Computed values

Calculations on Fe8Al in I4/mmm with phonons alone in PBEsol, with the spins held in order, at 300 K yield an electronic mean free path ℓ (300 K, phonon scattering only) of 6.7 nm and a phonon-limited electrical resistivity at 300 K of 19.50 uOhm cm.
With phonons alone in PBEsol, with the spins held in order, at 300 K, we obtain for Co3ZnN in Pm-3m an electronic mean free path ℓ (300 K, phonon scattering only) of 2.8 nm and a phonon-limited electrical resistivity at 300 K of 38.03 uOhm cm.
With phonons alone in PBEsol, with the spins held in order, at 300 K, we obtain for MnFe2Co3 in P4/mmm an electronic mean free path ℓ (300 K, phonon scattering only) of 30.5 nm and a phonon-limited electrical resistivity at 300 K of 6.58 uOhm cm.
Calculations on Mn2Ga2Ge in C2/m, #12 with phonons alone in PBEsol, with the spins held in order, at 300 K (remark: relaxed again to an a axis 7% shorter than its try's) yield an electronic mean free path ℓ (300 K, phonon scattering only) of 4.0 nm and a phonon-limited electrical resistivity at 300 K of 56.54 uOhm cm.
With phonons alone in PBEsol, with the spins held in order, at 300 K, we obtain for Fe3Rh in P4/mmm, #123 an electronic mean free path ℓ (300 K, phonon scattering only) of 16.0 nm and a phonon-limited electrical resistivity at 300 K of 8.28 uOhm cm.
With phonons alone in PBEsol, with the spins held in order, at 300 K, we obtain for Co21In2B6 in Fm-3m, #225 an electronic mean free path ℓ (300 K, phonon scattering only) of 4.8 nm and a phonon-limited electrical resistivity at 300 K of 64.00 uOhm cm.
Calculations on MnFe5Al6 in Cmmm, #65 with phonons alone in PBEsol, with the spins held in order, at 300 K yield an electronic mean free path ℓ (300 K, phonon scattering only) of 5.07 nm and a phonon-limited electrical resistivity at 300 K of 42.83 uOhm cm.
Calculations on Fe8Pt in I4/mmm, #139 with phonons alone in PBEsol, with the spins held in order, at 300 K yield an electronic mean free path ℓ (300 K, phonon scattering only) of 12.6 nm and a phonon-limited electrical resistivity at 300 K of 9.11 uOhm cm.
With phonons alone in PBEsol, with the spins held in order, at 300 K, we obtain for Co3Ni8 in C2/m, #12 an electronic mean free path ℓ (300 K, phonon scattering only) of 72.5 nm and a phonon-limited electrical resistivity at 300 K of 1.98 uOhm cm.
Calculations on Fe5B6 in Cmmm, #65 with phonons alone in PBEsol, with the spins held in order, at 300 K yield an electronic mean free path ℓ (300 K, phonon scattering only) of 3.1 nm and a phonon-limited electrical resistivity at 300 K of 45.76 uOhm cm.
Calculations on GdPt3 in Pm-3m with phonons alone in PBEsol, with the spins held in order, at 300 K yield an electronic mean free path ℓ (300 K, phonon scattering only) of 11.0 nm and a phonon-limited electrical resistivity at 300 K of 14.08 uOhm cm.
Calculations on Cu4MnTe4 in I-42m with phonons alone in PBEsol, with the spins held in order, at 300 K yield an electronic mean free path ℓ (300 K, phonon scattering only) of 6.1 nm and a phonon-limited electrical resistivity at 300 K of 61.06 uOhm cm.
With phonons alone in PBEsol, with the spins held in order, at 300 K, we obtain for Fe5Ir4 in I4/mmm, #139 an electronic mean free path ℓ (300 K, phonon scattering only) of 2.4 nm and a phonon-limited electrical resistivity at 300 K of 58.34 uOhm cm.
With phonons alone in PBEsol, with the spins held in order, at 300 K, we obtain for Fe2Pd in Fd-3m an electronic mean free path ℓ (300 K, phonon scattering only) of 14.7 nm and a phonon-limited electrical resistivity at 300 K of 9.67 uOhm cm.
Calculations on Fe8Ir in I4/mmm, #139 with phonons alone in PBEsol, with the spins held in order, at 300 K yield an electronic mean free path ℓ (300 K, phonon scattering only) of 7.5 nm and a phonon-limited electrical resistivity at 300 K of 11.14 uOhm cm.
With phonons alone in PBEsol, with the spins held in order, at 300 K, we obtain for Co2Ir in Cm, #8 an electronic mean free path ℓ (300 K, phonon scattering only) of 3.2 nm and a phonon-limited electrical resistivity at 300 K of 25.33 uOhm cm.